Simulation summary

| Compound | System | Method | Remark | Result |
|---|---|---|---|---|
| wurtzite ZnO with Be on 41.7% of the cation sites | stress-free, one quasi-random Zn28Be20O48 cell, uniform polarization reversal through the layered hexagonal structure | HSE06 on r2SCAN+rVV10 geometries | not checked against measurements | ferroelectric switching barrier 211.6 meV per formula unit |
| Ga- and Nb-codoped o-ZrO2 (Pca2₁), Ga at 3.12% and Nb at 3.12% of the cation sublattice | zero stress, single Zr30GaNbO64 SQS, homogeneous polarization switching via Pbcm, O ions crossing the cation planes | DFT-LDA | not checked against measurements | ferroelectric switching barrier 125.1 meV per formula unit; energy of the switched state relative to the initial state, with the dopant sites unchanged -0.8 meV per formula unit; Ps = ΔP/2 along the c axis 68.5 μC/cm2 |
| Nd-substituted wurtzite GaN (8.33% cation-site substitution) | fully relaxed, one Ga44Nd4N48 SQS, uniform switching through the layered hexagonal (P6_3/mmc) structure | DFT-LDA | not checked against measurements | ferroelectric switching barrier 420.7 meV per formula unit; energy of the switched state relative to the initial state, with the dopant sites unchanged 0.8 meV per formula unit; Ps = ΔP/2 along the c axis 128.9 μC/cm2 |
| polar orthorhombic (Pca21) ZrO2 with Si on 6.25% of the cation sites | (111) film at 0% biaxial strain, one quasi-random Zr30Si2O64 cell, uniform polarization reversal with the polar and spacer layers swapping roles | r2SCAN+rVV10 | not checked against measurements | ferroelectric switching barrier 14.0 meV per formula unit; energy of the switched state relative to the initial state, with the dopant sites unchanged 0.0 meV per formula unit; Ps = ΔP/2 along the c axis 40.5 μC/cm2; spontaneous polarization in the film thickness direction 23.7 μC/cm2 |
| polar orthorhombic (Pca21) ZrO2 with Ge on 6.25% of the cation sites | (111) film at -1% biaxial strain, one quasi-random Zr30Ge2O64 cell, uniform polarization reversal through the tetragonal structure | r2SCAN meta-GGA | not checked against measurements | ferroelectric switching barrier 12.3 meV per formula unit; energy of the switched state relative to the initial state, with the dopant sites unchanged 4.8 meV per formula unit; Ps = ΔP/2 along the c axis 42.4 μC/cm2 |
| Y,Ti-codoped polar orthorhombic (Pca2_1) Hf0.5Zr0.5O2 with Y on 6.25% and Ti on 3.12% of the cation sites and compensating vacancies on 1.56% of the O sites | fully relaxed, one Zr15Hf14Y2TiO63 SQS, lowest unconstrained polarization switching pathway found for 32 f.u. | r2SCAN meta-GGA | not checked against measurements | ferroelectric switching barrier 26.1 meV per formula unit |
| polar orthorhombic (Pca21) ZrO2 with Mg on 3.12% of the cation sites and compensating vacancies on 1.56% of the O sites | (111) film at -2% biaxial strain, one quasi-random Zr31MgO63 cell, uniform polarization reversal through the tetragonal structure | DFT (PBEsol) | not checked against measurements; probably an upper bound | ferroelectric switching barrier 25.2 meV per formula unit |
| polar orthorhombic (Pca21) Hf0.5Zr0.5O2 with Mn on 6.25% of the cation sites and compensating vacancies on 3.12% of the O sites | stress-free, one quasi-random Hf15Zr15Mn2O62 cell, uniform polarization reversal with oxygen crossing the cation planes, through Pbcm | HSE06 on r2SCAN+rVV10 geometries | not checked against measurements | ferroelectric switching barrier 164.4 meV per formula unit |
| Ge-substituted wurtzite AlN (cation-site fraction 12.5%) with compensating cation vacancies (cation-site fraction 4.17%) | fully relaxed, one Al40Ge6N48 SQS, lowest unconstrained polarization switching pathway found for 48 f.u. | r2SCAN meta-GGA | not checked against measurements | ferroelectric switching barrier 80.5 meV per formula unit |
| polar orthorhombic (Pca21) Hf0.5Zr0.5O2 with Nb on 12.5% of the cation sites and compensating vacancies on 3.12% of the cation sites | stress-free, one quasi-random Zr14Hf13Nb4O64 cell, uniform polarization reversal with oxygen crossing the cation planes, through Pbcm | DFT-LDA | not checked against measurements | ferroelectric switching barrier 145.4 meV per formula unit; energy of the switched state relative to the initial state, with the dopant sites unchanged 2.3 meV per formula unit; Ps = ΔP/2 along the c axis 65.9 μC/cm2 |
| Hf0.5Zr0.5O2 (polar orthorhombic Pca2₁) doped with Sc on 6.25% of the cation sublattice and charge-balanced by vacancies on 1.56% of O sites | biaxially strained (-2%) (001) film, single Hf15Zr15Sc2O63 SQS, coherent polarization reversal, O-crossing path through Pbcm (cation planes traversed) | r2SCAN+rVV10 | not checked against measurements | ferroelectric switching barrier 133.3 meV per formula unit; energy of the switched state relative to the initial state, with the dopant sites unchanged 2.5 meV per formula unit; Ps = ΔP/2 along the c axis 65.9 μC/cm2 |
| Pca2₁ ZrO2 with 3.12% Sc on cation sites and 1.56% F on anion sites | zero stress, single Zr31ScO63F SQS, homogeneous polarization switching via Pbcm, O ions crossing the cation planes | r2SCAN meta-GGA | not checked against measurements | ferroelectric switching barrier 138.6 meV per formula unit; energy of the switched state relative to the initial state, with the dopant sites unchanged 0.0 meV per formula unit; Ps = ΔP/2 along the c axis 66.9 μC/cm2 |
| Sc-substituted wurtzite GaN (41.7% cation-site substitution) | film orientation (0001), biaxial strain +1%, one Ga28Sc20N48 SQS, switching path: uniform, via layered hexagonal | HSE06 on r2SCAN+rVV10 geometries | not checked against measurements | ferroelectric switching barrier 214.9 meV per formula unit |
| In-substituted wurtzite AlN (33.3% cation-site substitution) | (0001)-oriented film at +2% biaxial strain, single Al32In16N48 special quasirandom structure, lowest unconstrained polarization-switching path found for 48 formula units | DFT (PBEsol) | not checked against measurements | ferroelectric switching barrier 83.5 meV per formula unit |
| polar orthorhombic (Pca21) Hf0.5Zr0.5O2 with Gd on 6.25% of the cation sites and Ta on 6.25% of the cation sites | stress-free, one quasi-random Hf14Zr14Gd2Ta2O64 cell, uniform polarization reversal with the polar and spacer layers swapping roles | r2SCAN meta-GGA | not checked against measurements; another path to the same state is lower | ferroelectric switching barrier 56.3 meV per formula unit |
| HfO2 (polar orthorhombic Pca2₁) doped with Sr on 3.12% of the cation sublattice and charge-balanced by vacancies on 1.56% of O sites | (001)-oriented film at -1% epitaxial strain, biaxial, one Hf31SrO63 special quasirandom structure, uniform switching in which polar layers become spacers and vice versa | r2SCAN meta-GGA | not checked against measurements | ferroelectric switching barrier 82.6 meV per formula unit; energy of the switched state relative to the initial state, with the dopant sites unchanged 24.0 meV per formula unit; Ps = ΔP/2 along the c axis 50.9 μC/cm2 |